{"formula": "Mg4SnBi", "sg": "C2/c", "xc": "r²SCAN", "Fermi-level DOS including spin-orbit effects [per eV per atom]": 0.30}
{"formula": "Sc4SiTe2S", "sg": "P2/m", "xc": "r²SCAN", "Fermi-level DOS including spin-orbit effects [per eV per atom]": 0.43}
{"formula": "intermetallic Ti2TaSn", "sg": "P4/mmm", "xc": "r²SCAN", "Fermi-level DOS including spin-orbit effects [per eV per atom]": 0.64}
{"formula": "ScTiNi2Sn2", "sg": "R3m", "xc": "r²SCAN", "Fermi-level DOS including spin-orbit effects [per eV per atom]": 0.56}
{"formula": "Ra3Mn2IrO9 (radium manganese iridium oxide)", "sg": "R-3m", "xc": "r2SCAN+U", "Fermi-level DOS including spin-orbit effects [per eV per atom]": 0.08}
{"formula": "In2U3Se6 (indium uranium selenide)", "sg": "C2/m", "xc": "r2SCAN+rVV10", "Fermi-level DOS including spin-orbit effects [per eV per atom]": 0.51}
{"formula": "Mg8Ir2Au", "sg": "C2/m", "xc": "r²SCAN", "Fermi-level DOS including spin-orbit effects [per eV per atom]": 0.34}
{"formula": "PtZnGa", "sg": "Cm", "xc": "r²SCAN", "Fermi-level DOS including spin-orbit effects [per eV per atom]": 0.35}